We ran PBEsol on HSE06 geometries on the C_N–V_N center in orthorhombic N2OSi2 (Cmc2_1, orthorhombic) (charge -1, spin 1/2, about C1 symmetry, nucleus: Si with 1 O at 1.64 Å and 2 N at 1.72 to 1.75 Å, with the most spin) (remark: the isotropic part lacks core polarization) and found that its ²⁹Si a_iso is -745 MHz and its b(²⁹Si) (A∥ = a + 2b) is -42.2 MHz.

We ran TASK on r²SCAN+rVV10 geometries on 2H-WSe2 (P63/mmc) with Ta on 12.5% of the W sites (2.0×10²¹ cm⁻³) (bulk layered crystal, periodic array of neutral dopants, at the undoped r2SCAN+rVV10 lattice, no spin-orbit coupling) (remark: the same calculation in HSE06 missed its lab check) and found that its computed change in the gap between the host-like VBM and CBM on doping is -0.118 eV.

When an In atom dissolved interstitially in amorphous SiO2 (in charge state +1, EF = (E_VBM + E_CBM)/2, averaged over the most favourable site per cell) is calculated with HSE06 on r²SCAN geometries (remark: not checked against measurements; a learned potential made the glass), the incorporation energy relative to an isolated In atom is -2.03 eV.

When one Al atom on free-standing graphene with a divacancy whose 4 rim atoms are replaced by N (where it lands) is calculated with r²SCAN+rVV10, the q_Bader(Al) is 2.47 e, the Al magnetic moment (Hirshfeld) is 0.00 μB, the total magnetic moment is 0 μB and the r_min(Al–N) is 1.88 Å.

We ran r2SCAN on an H atom (neighbours Ga at 1.63 Å (which has 3 O), Zn at 1.77 Å (3 O); nearest O at 2.70 and 2.71 Å) at an O vacancy holding one H (charge 0; as H on metal; the missing O was bonded to 2 Ga and 1 Zn; nearest metals Zn at 1.8 Å, Ga at 1.9 Å, Ga at 1.9 Å, Zn at 3.2 Å and In at 3.3 Å) in InGaZnO4 in the amorphous state (remark: not checked against measurements; a learned potential made the glass; it may ionize in a larger cell; this form is never the stable one in HSE06) and found that its ¹H isotropic hyperfine coupling constant is 100 MHz, its principal value of A(¹H) with the smallest magnitude is 96.0 MHz, its A_mid(¹H) (hyperfine principal value of intermediate magnitude) is 99.0 MHz and its ¹H hyperfine coupling tensor principal component (largest in magnitude) is 105 MHz.

We ran r²SCAN+rVV10 on P21/c Hf0.5Zr0.5O2 co-doped with 6.25% Ga on the cation sublattice and 3.12% F on the anion sublattice (σ = 0, single SQS configuration, Hf15Zr15Ga2O62F2) (remark: not checked against measurements) and found that its arithmetic mean of the Voigt and Reuss bulk moduli is 194 GPa and its G_VRH is 89 GPa.

We ran ωB97X-D3(BJ) on gaseous TiCl3(OMe)⁺ (doublet, cation of: trichloro(methoxo)titanium) and found that its Ti partial atomic charge (Hirshfeld) is 0.65 e, its lowest Hirshfeld partial charge on any Cl atom is -0.01 e, its highest net charge on an individual chlorine atom from Hirshfeld population analysis is 0.13 e, its Hirshfeld fragment charge of CH3O is 0.11 e, its spin population (Hirshfeld) of the titanium atom is -0.02 and its minimum Cl atomic spin population (Hirshfeld) is 0.01.

When As_Al in AlN (charge 0, atom: As with 3 N at 1.93 to 1.94 Å, part of the defect) is calculated with PBEsol ΔSCF on r²SCAN geometries (remark: such values missed their lab check), the As 3d XPS chemical shift vs. As on the Al site (q = +2) is -2.48 eV.

When initially bare RuAl(110), after adsorbing 4.0 Br per nm² (1.00 nm² cell) is calculated with r²SCAN+rVV10 (remark: from a provisional projection; r2SCAN+rVV10's magnetism here may be an artefact), the mean Br-Ru ICOHP (added Br bonded to 1 Al and 2 Ru) is -1.61 eV, the mean Br-Ru bond order ICOBI (added Br bonded to 1 Al and 2 Ru) is 0.29, the mean Br-Al ICOHP (added Br bonded to 1 Al and 2 Ru) is -3.26 eV and the mean Br-Al bond order ICOBI (added Br bonded to 1 Al and 2 Ru) is 0.44.

When H atom transfer from adsorbed N(CH3)2 to the Al-terminated Al3Ti(110) surface, leaving CH3NCH2* is calculated with r²SCAN+rVV10//rev-vdW-DF2 (remark: the same calculation in rev-vdW-DF2 missed its lab check), the activation energy (Ea) relative to the adsorbed reactant state is 1.33 eV.

We ran DD-r²SCAN on Se_Si in zinc-blende Si0.5Ge0.5 (atomically ordered alloy, net magnetization 0 μB/cell (q = +2), 1 μB/cell (q = +1)) (remark: such barriers missed their lab check, and real ones can be far lower) and found that its classical thermal barrier for hole capture from the 1D configuration-coordinate model, starting charge state +1 is 0.82 eV and its nonradiative hole capture barrier in the Marcus approximation, charge state +1 before capture is 0.76 eV.

When the metathesis reaction Zn(CH3)2 + Si2H6 → ZnH(CH3) + CH3SiH2SiH3 in the gas phase is calculated with transition-state theory with Eckart tunneling on r²SCAN-D4//ωB97X-D3(BJ) (remark: not checked against measurements), the log₁₀[k∞(100 °C)/(cm³ molec⁻¹ s⁻¹)] is -32.2, the log₁₀[k∞(200 °C)/(cm³ molec⁻¹ s⁻¹)] is -28.3, the log₁₀[k∞(300 °C)/(cm³ molec⁻¹ s⁻¹)] is -25.8 and the log₁₀[k∞(400 °C)/(cm³ molec⁻¹ s⁻¹)] is -24.0.

When the reaction Hf(OiPr)4 → C12H27HfO4* + H* (by C-H scission; Hf(OiPr)4 = tetraisopropoxohafnium) on clean C54-TiSi2(001) (A = 1.57 nm² per cell) is calculated with rev-vdW-DF2//r²SCAN+rVV10 (remark: r2SCAN+rVV10 missed its lab check on barriers; includes a rearrangement of the surface; the slab has a lower form), the activation barrier from the adsorbed state is 1.06 eV.

We ran r2SCAN on Si3Ge (P-4m2) with a substitutional Sn concentration of 7.5×10²⁰/cm³ (2.08% of Si lattice sites) (ordered alloy, periodic array of neutral dopants, site beside 2 Si and 2 Ge, at the undoped r2SCAN lattice, site symmetry mm2) (remark: not checked against measurements; another form is close in energy, and other methods may prefer it) and found that its average bond length around Sn is 2.549 Å, its minimum nearest-neighbor bond length d_min of Sn is 2.535 Å, its longest bond distance from Sn to its first coordination shell is 2.563 Å, its displacement of the Sn atom from its ideal lattice site is 0.00 Å, its mean bond distance between the atom to be replaced and its first neighbours in the perfect host crystal is 2.379 Å and its average linear lattice expansion if the cell were free to relax is 0.304 %.

We ran r2SCAN on an In atom (neighbours O at 2.04, 2.13, 2.15, 2.19 and 2.23 Å; H at 2.19 Å; nearest metal In at 3.06 Å; 2.19 Å from the defect) at interstitial H (charge 0; as H on metal; nearest metals Zn at 1.7 Å, In at 2.2 Å, Zn at 2.4 Å, Zn at 2.6 Å and Zn at 3.2 Å) in In-Ga-Zn oxide (amorphous, 1:1:2 metal atomic ratio) (remark: a learned potential made the glass; the structure isn't a minimum in HSE06; this form is never the stable one in HSE06) and found that its s-orbital spin population in the atom's PAW sphere is -0.005 electrons, its p spin population ρp inside the atom's PAW sphere is -0.001 electrons and its atomic d spin population ρd within the PAW radius is 0.007 electrons.

When hydrogen interstitial (H_i) in amorphous In-Zn oxide with In:Zn = 2:1 (averaged over sites) is calculated with HSE06 (relaxed in HSE06) (remark: a learned potential made the glass; not checked against measurements; some of its traps are shallow in r2SCAN, and may ionise in a larger cell), the energy of a hydroxyl group with two neighbouring trapped electrons, referenced to the hydride (net charge -1) is -0.58 eV.

We ran transition-state theory on r²SCAN+rVV10 on the reaction Hf(NMe2)4 → Hf(NMe2)3* + NMe2* (Hf(NMe2)4 = tetrakis(dimethylamido)hafnium) at a full inhibitor layer of methanesulfonic acid (bound by MeSO3H → CH3SO3* + ½ H2; 5.7 per nm²), less one molecule per cell, on bare Ru(0001) (1.57 nm² cell, gas at 10 Pa) (remark: not checked against measurements; from a constrained structure, not a true saddle; the final products' energy is unknown; with estimated vibrations) and found that its common logarithm of the net per-site reaction rate in s⁻¹ at 150 °C, competition from other reactions ignored is -47.3, its common logarithm of the net per-site reaction rate in s⁻¹ at 250 °C, competition from other reactions ignored is -39.6 and its common logarithm of the net per-site reaction rate in s⁻¹ at 350 °C, competition from other reactions ignored is -34.3.

When the reaction MoO2Cl2 → MoO2Cl* + Cl* at a full inhibitor layer of aniline (bound by aniline → aniline*; 1.8 per nm²), less one molecule per cell, on clean Pt(111) (A = 1.67 nm² per cell) is calculated with r²SCAN+rVV10 (remark: not checked against measurements), the apparent barrier (transition state vs. separated reactants) is -1.90 eV, the activation barrier from the adsorbed state is 0.18 eV, the change in transition-state energy on inhibition, inhibited minus uninhibited, most favourable site on each surface is -0.31 eV and the reaction energy from the separated reactants to the adsorbed products is -2.29 eV.

When 2,3-dimethyl-1,3-butadiene adsorbed on hydroxylated α-Al2O3(0001), with 15.3 bridging OH per nm² (adsorbed as the whole molecule, 0.73 per square nanometre) is calculated with r²SCAN+rVV10, the E_def,surf is 0.02 eV, the adsorbate strain energy (distortion/interaction analysis) is 0.01 eV, the interaction energy (E_int) of the distorted fragments, adsorbate and surface is -0.73 eV and the Ec^nl contribution to E_ads is -0.37 eV.

We ran RPBE on SrTiO3 (Pm-3m) (cubic perovskite structure, in shear on (001) along [110], other stresses relaxed) (remark: not checked against measurements; in r2SCAN the structure is unstable, or nearly so, even before it's strained; earlier instabilities weren't tested) and found that its engineering shear strain γ at the ideal shear strength is 31.5 %.

When one Cd atom on free-standing graphene with a four-atom hole (one C and its three neighbours) is calculated with r²SCAN+rVV10 (remark: this method missed its lab check), the Eb at the lowest-energy site, relative to the free atom (positive = bound) is 0.20 eV, the formation energy at the most stable site, referenced to bulk Cd is 1.13 eV and the most favourable site energy, adatom on the perfect sheet taken as zero is -0.03 eV.

When polar orthorhombic Hf0.5Zr0.5O2 (space group 29) with cation-site La at 6.25% and compensating O vacancies on 1.56% of the O sublattice ((001) film, equibiaxial strain 0%, one SQS realization, cell contents Hf15Zr15La2O63) is calculated with HSE06 on r²SCAN+rVV10 geometries (remark: not checked against measurements), the computed Eg (counting any defect levels) is 5.00 eV.

We ran BEEF-vdW on rev-vdW-DF2 geometries on an ordered monolayer of the amine C4H11N (R-NH2 → RNH2*, R = butyl) on bare Co(0001) (remark: not checked against measurements; a small difference, which magnifies errors) and found that its reaction energy ΔEr per molecule inserted into the monolayer (from 3.81 to 4.76 molecules/nm², negative if downhill) is -1.2 eV and its reaction energy ΔEr per molecule inserted into the monolayer (from 4.76 to 5.44 molecules/nm², negative if downhill) is 0.5 eV.

We ran r2SCAN on an H atom (of a hydroxyl; nearest O at 0.971 and 2.50 Å; its O has Zn at 1.94 Å (which has 4 O), In at 2.15 Å (5 O)) at an O vacancy holding two H (charge +2; as one H on metal and a hydroxyl; the missing O was bonded to 1 In, 1 Ga and 2 Zn; nearest metals Ga at 1.8 Å, Zn at 2.1 Å, In at 2.5 Å, Zn at 2.9 Å and Zn at 3.5 Å) in amorphous In-Ga-Zn oxide (In:Ga:Zn = 4:2:3) (remark: such values missed their lab check, which had only other elements; a learned potential made the glass) and found that its C_Q (e²qQ/h) of ²H is 0.290 MHz and its EFG tensor asymmetry is 0.04.

When a Zn atom (with a share of the trapped electrons; neighbours O at 2.03, 2.03 and 2.07 Å; nearest metal In at 2.62 Å; 2.39 Å from the defect) at interstitial H (charge -1; as a hydroxyl; nearest metals Zn at 2.4 Å, In at 2.6 Å, Zn at 2.6 Å, In at 2.7 Å and Zn at 2.9 Å) in In-Ga-Zn oxide (amorphous, 5:1:3 metal atomic ratio) is calculated with r2SCAN (remark: such values missed their lab check; a learned potential made the glass; it may ionize in a larger cell; metals trap two of the electrons, and in HSE06 such forms are almost never as stable as charge +1; includes a lasting rearrangement of the glass), the C_Q (e²qQ/h) of ⁶⁷Zn is 22.3 MHz and the EFG tensor asymmetry is 0.35.

We ran r²SCAN+rVV10 on Mo(CO)6 adsorbed on bare NiAl(110) surface (A = 0.92 nm² per cell) and found that its μ_cell(after adsorption) − μ_cell(before adsorption), positive for the positive end outward is 0.03 e Å, its work function change ΔΦ on adsorption is -0.06 eV, its ZPVE contribution to the adsorption energy is -0.02 eV and its harmonic entropy change of adsorption, ΔS_ads(250 °C, 1 bar) is -217 J/(mol K).

We ran r²SCAN + T-matrix and Boltzmann transport on Nb on Sn's site in rutile SnO2 (P42/mnm) (charge +1, no free-carrier scattering, 1e20 defects/cm³, averaged over directions) (remark: this method missed its lab check on dopants that give free carriers; the defect's scattering is probably a little low; the change in the bonds probably reaches beyond the atoms calculated) and found that its phonon thermal conductivity at 300 K with mean free paths limited to 20 nm by boundary scattering is 11.0 W/m-K, its phonon thermal conductivity at 300 K with mean free paths limited to 100 nm by boundary scattering is 20.7 W/m-K and its phonon thermal conductivity at 300 K with mean free paths limited to 1000 nm by boundary scattering is 32.5 W/m-K.

We ran r²SCAN+rVV10 on the band of the bend of OH bonded to Ga (the lower in wavenumber of 2 such; 2 modes per cell) on GaN(0001) with 0.75 ML OH and 0.25 ML H2O on the top-layer Ga atoms (in-plane cell area of 1.0 nm²) (remark: not checked against measurements; the slab has an unscreened polarization field) and found that its IIR per cell (E ⊥ surface) is 21 km/mol.

We ran transition-state theory on r²SCAN+rVV10 on the reaction Mo(MeCp)(CO)2(NO) → O* + C8H7MoNO2* (Mo(MeCp)(CO)2(NO) = dicarbonyl(methylcyclopentadienyl)(nitrosyl)molybdenum) on clean Mo(110) (1.12 nm² surface unit cell, gas-phase pressure of 10 Pa) (remark: this method missed its lab check on sticking probabilities; the adsorbed molecule has a nearly broken bond) and found that its Arrhenius parameter Ea for the rate constant from the adsorbed state at 250 °C is 0.03 eV, its log10 of the prefactor of the reaction from the adsorbed state in s⁻¹ at 250 °C is 13.2 and its decadic logarithm of the rate coefficient in s⁻¹ for reaction out of the adsorbed state at 250 °C is 12.9.

When the etch step (*O)3Si(SH) + HF(g) → (*O)3SiF + H2S(g) (HF replacing SH) on α-cristobalite SiO2(101) at a single-silanol coverage of 4.9 groups/nm² (simulation cell of 1.63 nm²) is calculated with transition-state theory on RPBE//r²SCAN+rVV10 (remark: r2SCAN+rVV10 missed its lab check on barriers), the log base 10 of the number of barrier crossings per second per open site from the gas at 25 °C and 1 Torr is -16.5, the log base 10 of the number of barrier crossings per second per open site from the gas at 250 °C and 1 Torr is -8.3, the log base 10 of the number of barrier crossings per second per open site from the gas at 600 °C and 1 Torr is -3.8, the common logarithm of the rate coefficient in s⁻¹ for crossing the barrier from the adsorbed state at 25 °C is -12.0, the common logarithm of the rate coefficient in s⁻¹ for crossing the barrier from the adsorbed state at 250 °C is -1.6 and the common logarithm of the rate coefficient in s⁻¹ for crossing the barrier from the adsorbed state at 600 °C is 4.0.

When a Zn atom (neighbours O at 1.96, 1.99, 2.00, 2.08 and 2.19 Å; nearest metal Ga at 2.79 Å; 4.41 Å from the defect) at interstitial H (charge 0; as H on metal; nearest metals Zn at 1.7 Å, Zn at 1.8 Å, Zn at 2.1 Å, Ga at 3.3 Å and Ga at 3.5 Å) in gallium zinc oxide (amorphous, 2 Ga per 1 Zn) is calculated with r2SCAN (remark: a learned potential made the glass; the isotropic part lacks core polarization; this form is never the stable one in HSE06), the isotropic value of the ⁶⁷Zn hyperfine A tensor is -24.0 MHz, the principal ⁶⁷Zn hyperfine coupling constant of smallest magnitude is -17.9 MHz, the principal value of A(⁶⁷Zn) with the second-largest magnitude is -19.7 MHz and the largest-magnitude principal value of the ⁶⁷Zn hyperfine tensor is -34.4 MHz.

We ran HSE06 on r²SCAN+rVV10 geometries on a vacuum-separated Hf0.5Zr0.5O2 (001) slab containing 6 cation planes and constructed from the non-centrosymmetric orthorhombic structure (space group Pca2_1) (polar axis: c, ordering: alternate Hf and Zr planes, cell area: 26 Å², adsorbed per face: 4 H2O/cell, positive-to-negative face transfer: 1 H⁺/cell) (remark: not checked against measurements; rough, as the bare film leaves this phase) and found that its reaction energy ΔE_rxn for H2O uptake (per cell, bare-film reference, negative if downhill) is -7.084 eV.